gas-phase reaction MoO2HCl → MoO2 + HCl
functional: ωB97M(2)//PBE0-D3(BJ)
remark: not checked against measurements
enthalpy change of the reaction at 298 K: 314.9 kJ/mol

gas-phase reaction ZnCl(NiPr2) → ZnHCl + iPrN=CMe2
functional: ωB97M(2)//PBE0-D3(BJ)
remark: not checked against measurements
enthalpy change of the reaction at 298 K: 88.7 kJ/mol

gas-phase abstraction Sc(MeCp)3 + H → Sc(cyclo[C(CH2)CHCHCHCH])(MeCp)2 + H2
functional: r2SCAN-D4//ωB97X-D3(BJ)
remark: the same calculation in ωB97M-V missed its lab check on transition metals' reaction enthalpies
ΔH of reaction at 298 K: -103.7 kJ/mol

gas-phase reaction P(NEtMe)3 → PH(NEtMe)2 + MeN=CHMe
functional: ωB97M-V//PBE0-D3(BJ)
remark: not checked against measurements
enthalpy change of the reaction at 298 K: 95.2 kJ/mol
Gibbs energy change on reaction at 298 K and 1 bar: 39 kJ/mol
Gibbs energy change on reaction at 500 K and 1 bar: -2 kJ/mol
Gibbs energy change on reaction at 700 K and 1 bar: -42 kJ/mol